Computed values

BaCu2In (R-3m) by PBEsol → formation energy -0.1 eV/atom